Compound; Space group; Functional; Result
AgPdSc; Cmcm, #63; DFT-r2SCAN; "unscreened plasma energy of the conduction electrons 4.26 eV; lowest bare plasma energy over all polarisations 2.54 eV; lowest plasmon energy ħω_pl 10.49 eV; plasmonic figure of merit −ε′/ε″ at 633 nm 0.26; fraction of incident sunlight absorbed by an opaque specimen 45 %; T_vis of a 10 nm film 37 %"
Al2Zr5Hf; Pbam, #55; DFT-r2SCAN; "elastic constant C44 80.3 GPa; elastic constant C55 80.3 GPa; elastic constant C66 39.9 GPa"